DFT results

| formula | symmetry | system | method | remark | net magnetic moment [μB per atom] |
|---|---|---|---|---|---|
| HfCrS₂Te₂ | P2/m | 2D slab, 2 layers | DFT-LDA | - | 0.4 |
| CsVI3 | P63/mmc | (10-10) surface, 20.7 Å film | r2SCAN meta-GGA | not the ground state | 0.6 |